First-principles data

CaCu$_{2}$Al [P6$_{3}$/mmc], compare: mixture
functional: LDA against the same mixture relaxed again
E(compound) − E(competing-phase mixture) in DFT-LDA: 5 meV per atom

InWO4 [Pnma], compare: mixture
functional: LDA against the same mixture relaxed again
E(compound) − E(competing-phase mixture) in DFT-LDA: 126 meV per atom

NiPd$_{4}$In$_{5}$ [P4/mmm], compare: mixture
functional: LDA against the same mixture relaxed again
E(compound) − E(competing-phase mixture) in DFT-LDA: 18 meV per atom